First-principles data

When the oxidative attack of HO<sub>2</sub>⁻ on the Si–Si bond of the Si(SiH<sub>3</sub>)F<sub>2</sub>–SiH<sub>3</sub> cluster model of Si in water (explicit solvation by 6 extra waters, 1 molar etchant, oxidation in more than one elementary step) is calculated with ωB97M-V/SMD//B3LYP-D4 (remark: this method missed its lab check; no saddle was found, so a constrained structure stands in for it), the electronic energy of the first transition state relative to the separated reactants (Si-O forms) is -28.9 kJ/mol. We ran ωB97M-V/SMD//B3LYP-D4 on the Br<sub>2</sub>-induced oxidation in water of the Cd–Se linkage in a Cd(OH)(H<sub>2</sub>O)<sub>2</sub>–SeH cluster representing CdSe (explicit solvation by 3 extra waters, 1 molar etchant, oxidation in more than one elementary step) (remark: this method missed its lab check; no saddle was found, so a constrained structure stands in for it; includes the metal's uptake of water; the metal may hold too few waters) and found that its electronic energy of the first transition state relative to the separated reactants (Se-Br forms) is -67.9 kJ/mol, its electronic energy of the second transition state relative to the separated reactants (Br-Br breaks) is -130.9 kJ/mol and its electronic energy of the third transition state relative to the separated reactants (Se-Br forms) is -159.5 kJ/mol.